Computed values

PdFe5Pt [Cm]
functional: DFT (r2SCAN)
remark: doubtful: it includes the strain energy of another functional's geometry
formation energy: -0.11 eV/atom

scheelite-type SrMoO4 [I41/a]
functional: hybrid DFT (HSE06)
formation energy: -2.62 eV/atom
experiment: formation enthalpy = -370.3 kcal/mol (298 K)

monoclinic InScGaN₃ [No. 9]
functional: PET-OMat-S (machine-learned potential)
formation energy: -0.67 eV/atom

orthorhombic La₃PSe₂ [No. 71]
functional: DFT-PBEsol
formation energy: -1.93 eV/atom

monoclinic cobalt(II) pyrovanadate [No. 12]
functional: hybrid DFT (HSE06)
formation energy: -2.13 eV/atom

monoclinic GaTi₃C [No. 12]
functional: OFR2
remark: doubtful: it includes the strain energy of another functional's geometry
formation energy: -0.68 eV/atom

LiAuC2 [P-6m2]
functional: DFT (r2SCAN)
remark: doubtful: two programs disagree under PBEsol
formation energy: 0.13 eV/atom

PdGeS [Pca21]
functional: DFT-PBEsol
formation energy: -0.53 eV/atom

tetragonal SnCo₈ [No. 139]
functional: DFT-PBEsol
formation energy: 0.03 eV/atom

orthorhombic NiLaGe₂ [No. 63]
functional: r²SCAN+rVV10
formation energy: -0.83 eV/atom

cubic Co₆BSn₂ [No. 225]
functional: SevenNet-0 (machine-learned potential)
formation energy: -0.10 eV/atom

trigonal Zn₃S₂Te [No. 156]
functional: DFT (r2SCAN)
formation energy: -0.78 eV/atom